Simulation summary

Formula	Space group	System	Functional	Surface energy [J/m²]
Li2SiSe3	Cc	(100) surface	r2SCAN+rVV10	0.5